| compound | space group | method | remark | result |
|---|---|---|---|---|
| CsCe2Cl6 | P-31m | hybrid DFT (HSE06) | - | calculated direct band gap 0.86 eV |
| Ba<sub>3</sub>Y<sub>2</sub>TcO<sub>9</sub> (barium yttrium technetium oxide) | P-3m1 | DFT (r2SCAN) | - | mean Bader effective charge Q<sub>B</sub> of Ba 1.59 e; mean Bader effective charge Q<sub>B</sub> of Y 2.17 e; mean Bader effective charge Q<sub>B</sub> of Tc 2.57 e; mean Bader effective charge Q<sub>B</sub> of O -1.30 e |
| C22H30CuN4O14S2 | P-1 | r2SCAN+rVV10 | - | depth of the other spin channel's band edge below the valence band maximum 0.35 eV; CBM offset between the two spin channels 0.90 eV |
| BaRhAl2 | Cmcm | DFT (r2SCAN) | - | 5d-projected local density of states at the Fermi level per eV per barium atom 0.43; 4d-projected local density of states at the Fermi level per eV per rhodium atom 0.39; 3p-projected local density of states at the Fermi level per eV per aluminum atom 0.44 |
| Ba<sub>2</sub>Cu<sub>3</sub>O<sub>6</sub> (barium copper oxide) | Fmmm | hybrid DFT (HSE06) | - | calculated band-gap energy 0.26 eV |
| ZnMnGeO<sub>4</sub> | Pnma | hybrid DFT (HSE06) | - | largest magnitude of the magnetisation integrated over one Mn-centred atomic sphere 4.25 Bohr magnetons |
| Ti<sub>6</sub>Cr<sub>7</sub> intermetallic | R-3m | DFT (r2SCAN) | - | bulk modulus −V(∂P/∂V) 173 GPa |
| Zn6Sb | P4/mmm | DFT (r2SCAN) | - | CIELAB lightness L* 88; CIE a* 4; b* 4; C* value in CIELAB color space 5 |
| CuS<sub>2</sub> (copper sulfide) | R-3m | DFT (r2SCAN) | - | bare conduction-electron plasma energy E<sub>p</sub> 5.19 eV; unscreened plasma energy (minimum over polarisation directions) 4.83 eV; position of the lowest plasmon resonance 2.03 eV; width of the transparency window above the plasmon 0.00 eV; localized surface plasmon resonance quality factor −ε<sub>1</sub>/ε<sub>2</sub> at 633 nm 1.1; solar absorptance α<sub>s</sub> (opaque) 44 % |
| CrV<sub>2</sub>MoO<sub>6</sub> (chromium vanadium molybdenum oxide) | R3 | r2SCAN+U | - | enthalpy of formation -2.32 eV atom⁻¹ |
| Sr<sub>2</sub>CdAsP | Cmc2<sub>1</sub> | r2SCAN+rVV10 | - | bulk/shear modulus ratio 1.60; P-wave velocity V<sub>P</sub> 4.31 km s⁻¹; speed of sound (transverse waves) 2.52 km s⁻¹; Debye-averaged speed of sound 2.79 km s⁻¹; characteristic Debye temperature Θ 275 K; amorphous limit of the lattice thermal conductivity 0.57 W/(m·K) |
| LiMoO<sub>2</sub> (lithium molybdenum oxide) | C2/m | r2SCAN+U | - | K<sub>0</sub> 103 GPa |
| Rb<sub>3</sub>Sr<sub>2</sub>TaO<sub>6</sub> (rubidium strontium tantalum oxide) | C2/m | hybrid DFT (HSE06) | - | calculated direct band gap 4.86 eV; calculated E<sub>gap</sub> with SO coupling 4.85 eV; calculated min. direct gap (incl. SOC) 4.86 eV |
| C<sub>8</sub>H<sub>5</sub>NO<sub>4</sub> | Pna2<sub>1</sub> | r2SCAN+rVV10 | - | hole effective mass along the a axis 16 m0; hole eff. mass (c direction) 18 m0; m<sub>h</sub>* along b 29 m0 |
| Au<sub>4</sub>I<sub>3</sub>Cl | Cmm2 | r2SCAN+rVV10 shifted to the HSE06 gap | - | calculated absorption onset energy minus bandgap 0.75 eV; direct optical absorption onset E<sub>onset</sub> at 10 μm⁻¹ 3.23 eV; α at 589 nm (direct transitions only) 0.00 per μm; limiting efficiency of a 0.5-micrometre-thick solar cell based on the direct absorption spectrum 6.2 % |
| K<sub>2</sub>PmBiSe<sub>4</sub> (potassium promethium bismuth selenide) | P2/m | r2SCAN+rVV10 | 4f levels left out | convex hull distance ΔE<sub>hull</sub> 1 meV atom⁻¹; ρ 5.17 g/cm3; SOC-corrected formation energy -1.450 eV atom⁻¹ |
| Fe<sub>2</sub>Pt<sub>4</sub>Cu<sub>3</sub> intermetallic | C2/m | DFT (r2SCAN) | - | nearest-neighbour Cu–Cu distance 2.58 angstrom; nearest-neighbour bond length d(Fe–Cu) 2.59 angstrom; nearest-neighbour bond length d(Fe–Pt) 2.60 angstrom; nearest-neighbour bond length d(Pt–Cu) 2.60 angstrom |
| Sc<sub>2</sub>ZrFe<sub>4</sub>Ge<sub>4</sub> (scandium zirconium iron germanide) | Immm | DFT (r2SCAN) | - | worst-axis resistivity scaling figure of merit ρ<sub>0</sub> × λ 62.3 ×10⁻¹⁶ Ω m² |
| LaRuP<sub>2</sub> (lanthanum ruthenium phosphide) | P2<sub>1</sub>/m | DFT (r2SCAN) | - | 5d-projected local density of states at the Fermi level per eV per lanthanum atom 0.66; 4f-projected local density of states at the Fermi level per eV per lanthanum atom 0.082; 4d-projected local density of states at the Fermi level per eV per ruthenium atom 0.45; 3p-projected local density of states at the Fermi level per eV per phosphorus atom 0.15 |
| La5Mg4Al | P4/mmm | DFT (r2SCAN) | - | electronic DOS at the Fermi energy 0.79 per eV per atom |
| LaCuS<sub>2</sub> (lanthanum copper sulfide) | Pnma | DFT (r2SCAN) | - | occupation n_5d per La atom 1.8; occupation n_4f per La atom 0.2; occupied La 4f band centre relative to the VBM -1.62 eV; occupation n_3d per Cu atom 9.7; occupied Cu 3d band centre relative to the VBM -1.63 eV; occupation n_3p per S atom 4.8 |
| CsKNaH<sub>3</sub> (cesium potassium sodium hydride) | P2<sub>1</sub>/m | r2SCAN shifted to the HSE06 gap | - | long-wavelength refractive index 1.67; electronic dielectric constant 2.80; refractive index at 589 nm 1.72; zero-frequency electronic birefringence Δn(0) 0.009; optical birefringence at 589 nm 0.010; reciprocal dispersive power 18 |
| LiAgCu<sub>2</sub>O<sub>2</sub> (lithium silver copper oxide) | Ibam | DFT (r2SCAN) | - | m<sub>e</sub>* 1.10 m0 |
| La<sub>2</sub>NiPd<sub>3</sub>Sn<sub>4</sub> intermetallic | P-4m2 | DFT (r2SCAN) | - | V/N 22.3 Å³ per atom |